Simulation summary

clean Ru(0001), reaction [C3H7O]* + HfCp(NMe2)3 → NMe2* + [C3H7O]Hf(C5H5)(NMe2)2 (HfCp(NMe2)3 = (cyclopentadienyl)tris(dimethylamido)hafnium) at a full inhibitor layer of isopropanol (bound by iPrOH → C3H7O* + ½ H2; 3.8 per nm²), 1.57 nm² cell by optB88-vdW//r²SCAN+rVV10 (remark: not checked against measurements; the separated products may be too high) -> reaction energy (from the separated reactants to the separated products) -0.06 eV